Calculations on Ba3Er4O9 (R32, #155) with r2SCAN (remark: without LO-TO splitting) yield a highest zone-center phonon frequency of 686 cm-1. Calculations on CuInHfSeS2 (Cmcm, #63) with r2SCAN (remark: without LO-TO splitting) yield a highest zone-center phonon frequency of 309 cm-1. With r2SCAN, we obtain for TmAl3C3 (P63/mmc) (remark: without LO-TO splitting) a highest zone-center phonon frequency of 849 cm-1. Calculations on demicheleite-(Cl) (bismuth sulfochloride) with r²SCAN+rVV10 (remark: without LO-TO splitting) yield a highest zone-center phonon frequency of 304 cm-1. With r2SCAN, we obtain for CaScO(AsO4) (C2/c) (remark: without LO-TO splitting) a highest zone-center phonon frequency of 872 cm-1. Calculations on Ga7BN8 (Cm, #8) with r2SCAN (remark: without LO-TO splitting) yield a highest zone-center phonon frequency of 770 cm-1. Calculations on AgMgScF6 (P-31c, #163) with r2SCAN (remark: without LO-TO splitting) yield a highest zone-center phonon frequency of 577 cm-1. Calculations on Mn2SnS6 (C2/m, #12) with r²SCAN+rVV10 (remark: without LO-TO splitting) yield a highest zone-center phonon frequency of 373 cm-1. Calculations on BST50 (I4mm, #107) with r2SCAN (remark: has imaginary modes; without LO-TO splitting) yield a highest zone-center phonon frequency of 803 cm-1. Calculations on SnGeVO6 (P42nm, #102) with r²SCAN+U (remark: without LO-TO splitting) yield a highest zone-center phonon frequency of 815 cm-1. Calculations on α-niobium dioxide (I41/a, #88) with r2SCAN (remark: without LO-TO splitting) yield a highest zone-center phonon frequency of 777 cm-1. Calculations on CsCl-type calcium telluride with r²SCAN+rVV10 (remark: has imaginary modes; without LO-TO splitting) yield a highest zone-center phonon frequency of 88 cm-1. Calculations on Ba2AuScO6 (Fm-3m, #225) with r2SCAN (remark: without LO-TO splitting) yield a highest zone-center phonon frequency of 716 cm-1. With r2SCAN, we obtain for LiSrN (P42/mmc, #131) (remark: without LO-TO splitting) a highest zone-center phonon frequency of 609 cm-1. Calculations on Cu2Cr3SnS8 (R-3m, #166) with r2SCAN (remark: without LO-TO splitting) yield a highest zone-center phonon frequency of 374 cm-1. With r2SCAN, we obtain for CaSn(SO4)3 (R3c) (remark: without LO-TO splitting) a highest zone-center phonon frequency of 1351 cm-1. With r²SCAN+U, we obtain for Ni2PdF8 (C2/m, #12) (remark: without LO-TO splitting) a highest zone-center phonon frequency of 604 cm-1. With r2SCAN, we obtain for Ca2Ru2O7 (Ima2, #46) (remark: without LO-TO splitting) a highest zone-center phonon frequency of 820 cm-1. With r²SCAN+rVV10, we obtain for stannite Cu2CdSiTe4 (I-42m, #121) (remark: without LO-TO splitting) a highest zone-center phonon frequency of 356 cm-1. With r²SCAN+U, we obtain for CsNiPO4·6H2O (F-43m, #216) (remark: has imaginary modes; without LO-TO splitting) a highest zone-center phonon frequency of 3321 cm-1. Calculations on CrNbN (P4/nmm) with r2SCAN (remark: without LO-TO splitting) yield a highest zone-center phonon frequency of 569 cm-1. Calculations on CaP2S6 (C2/c, #15) with r2SCAN (remark: without LO-TO splitting) yield a highest zone-center phonon frequency of 636 cm-1. Calculations on terbium metaborate (Pbcn, #60) with r2SCAN (remark: without LO-TO splitting) yield a highest zone-center phonon frequency of 1549 cm-1. With PBEsol+U, we obtain for AlTi2O5 (Cmcm, #63) (remark: without LO-TO splitting) a highest zone-center phonon frequency of 780 cm-1.